Computed values

Task: estimate the AM05 result for tetragonal CaMo2O4 (I4_1/amd) (+2.4% uniaxial strain along [100]).
Answer: calculated band gap 0.00 eV

Task: estimate the DFT (LDA) result for CaMn2O8 (P-3m1).
Answer: lowest optical phonon at the zone centre (negative if imaginary) 63.83 cm⁻¹

As measured, Y2Ge2O7 (P41212) has a refractive index of 1.84.
Task: estimate the SOGGA11 result for monoclinic Y2Ge2O7 (yttrium pyrogermanate) (P2_1/m).
Answer: mean electronic relative permittivity 3.343 and long-wavelength refractive index (mean over directions) 1.829

Q: What does DFT-PBEsol give for monoclinic Ta2VCo2Ni (C2/m)?
A: The calculated band gap is 0.00 eV.

Q: What does r2SCAN+D3(BJ)-ATM give for monoclinic BaHfAs2O8 (C2/m) (remark: without LO-TO splitting)?
A: The highest zone-center phonon is 961 cm-1.

Task: estimate the MACE-MPA-0 (machine-learned potential) result for BaCaPd4Zn4 (Cmmm).
Answer: transverse speed of sound in a polycrystal 1.541 km/s and elastic Debye temperature 188.2 K

Q: What does HISS give for Ba2ZrMnO6 (Fm-3m) (remark: not the ground state)?
A: The largest spin moment on one atom is 2.792 μB.

Task: estimate the DFT-PBEsol result for rhombohedral Cu3AsSe3S (R3m).
Answer: density of states within about 0.2 eV of the Fermi level 0.405 states/eV per atom

Q: What does hybrid DFT (HSE06) give for monoclinic Co4CdInGe4 (C2/m)?
A: The calculated band gap is 0.00 eV.

Task: estimate the SCAN result for monoclinic MoRu (P2_1/m).
Answer: density of states within about 0.2 eV of the Fermi level 0.973 states/eV per atom

Q: What does PET-OMat-S (machine-learned potential) give for WVSi4 (P4/nmm)?
A: The lowest optical phonon at the zone centre (negative if imaginary) is 97.04 cm⁻¹.

Task: estimate the HISS result for orthorhombic InGeGaTe3 (Fmm2).
Answer: volume 27.8 Å³/atom

Q: What does WC give for tetragonal AuBSe2 (I-42d)?
A: The electron effective mass is 0.10 m_e.

Q: What does DFT-PBEsol give for rhombohedral In3Al4P4As3 (R3m)?
A: The calculated band gap is 0.62 eV.

Q: What does HSE06+D3(BJ) give for trigonal P2Se3 (diphosphorus triselenide) (P-3m1) (on the lattice of As2Se3)?
A: The calculated smallest direct gap is 0.902 eV.

Task: estimate the DFT (r2SCAN) result for rhombohedral Ga4AlN2Sb3 (R3m).
Answer: density 5.423 g/cm³, mean distance to the nearest neighbour 2.235 Å, lattice constant a 3.891 Å, lattice constant c 48.99 Å and mean distance from the Sb site to its 4 nearest neighbours 2.583 Å

Task: estimate the hybrid DFT (HSE06) result for orthorhombic MgIr3 (Imm2) (remark: without LO-TO splitting).
Answer: highest zone-center phonon 345 cm-1

Q: What does rev-vdW-DF2 give for monoclinic MgZn5CdSe7 (Cm)?
A: The calculated band gap is 1.10 eV.

Q: What does DFT-PBEsol give for tetragonal CaRu2P2 (I4/mmm) (remark: without LO-TO splitting)?
A: The highest zone-center phonon is 396 cm-1.

Task: estimate the hybrid DFT (HSE06) result for hexagonal Mg2Mn3O8 (P6_3mc) (remark: doubtful: the cells may differ in a second way, such as a distortion that only some of them made, so their differences needn't come from the stated change).
Answer: calculated band gap 3.25 eV

Q: What does hybrid DFT (HSE06) give for monoclinic PtMnS4 (P2/m) (remark: not the ground state)?
A: The magnetic moment is 0.50 μB/atom.

Q: What does DFT (r2SCAN) give for orthorhombic TaBiV2O10 (Amm2) (on the lattice of TaNbV2O10) (remark: without LO-TO splitting)?
A: The highest zone-center phonon is 992 cm-1.

Task: estimate the hybrid DFT (HSE06) result for SiGeO4 (I-4).
Answer: calculated band gap 6.80 eV

Q: What does DFT-PBEsol give for monoclinic HgN2 (C2/m) (remark: without LO-TO splitting)?
A: The highest zone-center phonon is 2420 cm-1.

Task: estimate the TM result for TaGaSeCl4 (C2) (-3% uniaxial strain along [100]).
Answer: calculated band gap 1.72 eV

Q: What does hybrid DFT (HSE06) give for cubic Hf2Ru6B (Fm-3m)?
A: The bulk modulus is 268 GPa.

Q: What does HISS give for beta-zirconium monosilicide (Cmcm) (-1.2% uniaxial strain along [010])?
A: The density of states within about 0.2 eV of the Fermi level is 0.204 states/eV per atom, the energy relative to the unstrained cell is 2.804 meV/atom and the uniaxial stress, positive in tension is -4.365 GPa.

Q: What does SevenNet-0 (machine-learned potential) give for tetragonal Nb3Cu2 (I4/mmm) (remark: doubtful: it relaxed to a cell whose proportions differ from the given one's by over 8%)?
A: The lowest optical phonon at the zone centre (negative if imaginary) is 89.76 cm⁻¹.

Q: What does r2SCAN+D3(BJ)-ATM give for BCl3 (P63/m) (at 3 GPa)?
A: The calculated smallest direct gap is 5.039 eV.

Task: estimate the DFT-PBEsol result for Cs4Zn4As3P (Imm2).
Answer: bulk modulus 34 GPa

Q: What does SCAN+rVV10 give for orthorhombic Hf2TiGeO8 (C222)?
A: The volume is 12.3 Å³/atom.

Task: estimate the r2SCAN+SOC result for Cu2HgSnS4 (I-42m) (+1.5% biaxial strain in the (001) plane).
Answer: energy relative to the unstrained cell 2.094 meV/atom and mean in-plane stress, positive in tension 1.042 GPa